Calculated properties

DFT-r2SCAN run on regular O atom (as a self-trapping site) near the interface of SiO2 on the polar faces of 4H-SiC, depth 0.9 Å in a-SiO₂ from interface 1, on Si-face 4H-SiC (0001), site with 2 Si bonds (remark: one site in one model; shallow levels aren't counted) finished: energetically favored charge state across the whole 4H-SiC bandgap = 0.00 e